Calculated properties

compound & space group & system & theory & result & lab value \\
\hline
Pb3SnTe4 & C2/m & -1% biaxial strain in the (001) plane & r2SCAN meta-GGA & lattice constant a 15.08 Å; lattice constant b 4.546 Å; lattice constant c 8.022 Å; density 7.682 g/cm³; mean distance to the nearest neighbour 3.207 Å; shortest distance from Te to its first shell of neighbours 3.181 Å & - \\
CaYAu$_2$Ga$_4$ & Amm2 & - & r2SCAN meta-GGA & lattice constant a 6.663 Å; lattice constant b 4.491 Å; lattice constant c 10.28 Å; density 8.659 g/cm³; mean distance to the nearest neighbour 2.738 Å & - \\
GeSb$_6$S$_{10}$ & R-3m & biaxially strained by -3% in the (0001) plane & r2SCAN+rVV10 & lattice constant a 3.761 Å; lattice constant c 95.61 Å; density 4.781 g/cm³; mean distance to the nearest neighbour 2.664 Å; shortest distance from Ge to its first shell of neighbours 2.668 Å; longest distance from Ge to its first shell of neighbours 2.668 Å & - \\
dry ice (CO$_2$) & - & at 1 GPa & HSE06+D3 & lattice constant a 5.499 Å; density 1.758 g/cm³; mean distance to the nearest neighbour 1.161 Å; shortest distance from O to its first shell of neighbours 1.161 Å; longest distance from O to its first shell of neighbours 1.161 Å; change in volume -8.460 % & CO2 (Pa-3) at ambient pressure: a = 5.62 Å; CO2 (solid, Pa-3) at ambient pressure: density = 1.565 g/cm³ (193 K) \\